First-principles data

| formula | case | theory | remark | result |
|---|---|---|---|---|
| clean NiSi(010) surface (indexed in Pnma with b as the shortest axis) | C atom (bonded to H, 2 C and Zr; one of 5 alike) of intact adsorbed ZrCp(NMe2)3, surface coverage 0.44 nm⁻² | r2SCAN on r2SCAN+rVV10 geometries | the thin slab distorts; the surface is metastable, as it has a lower form; partly dissociated, with a bond stretched by over 18% | ground-state QTAIM charge of C -0.10 e; full span of initial-state C 1s XPS shifts within the set of like atoms (highest − lowest) 0.09 eV |
| bare Al(111) | C atom (in C6H7; bonded to 3 H and C) of reacted Pt(MeCp)Me3 (split into C3H9Pt (on Al) and C6H7 (on Al)), coverage 0.91 per nm² | r2SCAN on r2SCAN+rVV10 geometries | other products may be lower | ground-state QTAIM charge of C 0.03 e |
| TiN(111), with a full layer of O in the places of the next N, and H on one O in three | C atom (in a molecule with no bond to the surface; bonded to 3 H and O) of intact adsorbed MeOH, coverage 1.08 per nm² | r2SCAN on r2SCAN+rVV10 geometries | an idealized termination; the hole is probably overscreened in this small cell; a charge-transfer final state, so the main line may lie higher | Bader charge of C with the core hole (hole charge included) -0.62 e; change in adsorbate Bader electron population from the ground state to the core-hole state (overestimates electron transfer) 0.44 |
| bare Cu(111) surface | C atom (bonded to 3 H and N; one of 4 alike) of intact adsorbed W(NtBu)2(NMe2)2, surface coverage 0.67 nm⁻² | r2SCAN on r2SCAN+rVV10 geometries | - | ground-state QTAIM charge of C 0.28 e; Bader charge of C with the core hole (hole charge included) -0.80 e; change in adsorbate Bader electron population from the ground state to the core-hole state (overestimates electron transfer) 0.53 |
| bare 4H-SiC(11-20) | surface C atom (bonded to C and 3 Si; 0.1 Å above the adsorbate-free surface's top heavy atom) beside adsorbed atomic O, coverage 0.93 per nm² | r2SCAN on r2SCAN+rVV10 geometries | a bond of the surface opens | ground-state QTAIM charge of C -1.99 e; Bader charge of C with the core hole (hole charge included) -1.99 e |
| bare Ta(110) surface | C atom (in C3H9Si; bonded to 3 H and Si) of the adsorbed product of the step SiHMe3 → SiMe3* + H*, surface coverage 0.81 nm⁻² | r2SCAN on r2SCAN+rVV10 geometries | the product may have lower forms | ground-state QTAIM charge of C -0.74 e; Bader charge of C with the core hole (hole charge included) -1.41 e; change in adsorbate Bader electron population from the ground state to the core-hole state (overestimates electron transfer) 0.54 |
| (-111)-oriented monoclinic HfO2 after surface hydroxylation (2.3 × 10¹⁴ terminal and 2.3 × 10¹⁴ bridging OH groups/cm²) | C atom (bonded to 2 H and 2 F) of intact adsorbed CH2F2, surface coverage 0.76 nm⁻² | r2SCAN on r2SCAN+rVV10 geometries | less sure, as electrons probably drifted into a level that the hole pulls down | Bader charge of C with the core hole (hole charge included) 0.21 e; change in adsorbate Bader electron population from the ground state to the core-hole state (overestimates electron transfer) 0.15 |
| In2O3(111) (bixbyite, hydroxylated, bridging OH: 3.4 nm⁻²) | C atom (in C2H3O2; bonded to 2 O and C) of reacted acetic acid (split into C2H3O2 (on In) and H (on O)), surface coverage 0.56 nm⁻² | r2SCAN on r2SCAN+rVV10 geometries | other products may be lower | ground-state QTAIM charge of C 1.67 e |
| bare θ-TaN(0001), ending in Ta | C atom (in C2H5O; bonded to 2 H, O and C) of reacted EtOH (split into C2H5O (on Ta) and H (on Ta)), surface coverage 1.12 nm⁻² | r2SCAN on r2SCAN+rVV10 geometries | the surface is metastable, as it has a lower form; other products may be lower | ground-state QTAIM charge of C 0.40 e; Bader charge of C with the core hole (hole charge included) -0.66 e; change in adsorbate Bader electron population from the ground state to the core-hole state (overestimates electron transfer) 0.44 |
| Ru(0001) surface with a monolayer of hydrogen adsorbed at fcc hollow sites | C atom (bonded to 2 H and 2 C) of intact adsorbed (3-aminopropyl)triethoxysilane, surface coverage 0.63 nm⁻² | r2SCAN on r2SCAN+rVV10 geometries | at best metastable, as a reacted form is lower | ground-state QTAIM charge of C -0.02 e |
| bare Ir(111) surface | C atom (bonded to H, 2 C and Hf) of intact adsorbed HfCp(NMe2)3, surface coverage 0.98 nm⁻² | r2SCAN on r2SCAN+rVV10 geometries | partly dissociated, with a bond stretched by over 18% | ground-state QTAIM charge of C -0.14 e; Bader charge of C with the core hole (hole charge included) -1.30 e; change in adsorbate Bader electron population from the ground state to the core-hole state (overestimates electron transfer) 0.86 |
| Y2O3(111) (bixbyite, hydroxylated, bridging OH: 3.1 nm⁻²) | C atom (in C5H7O2; bonded to O and 2 C; one of 2 alike) of reacted acetylacetone (enol) (split into C5H7O2 (on Y) and H (on O)), surface coverage 0.52 nm⁻² | r2SCAN on r2SCAN+rVV10 geometries | other products may be lower; less sure, as electrons probably drifted into a level that the hole pulls down | Bader charge of C with the core hole (hole charge included) -0.39 e; change in adsorbate Bader electron population from the ground state to the core-hole state (overestimates electron transfer) 0.26 |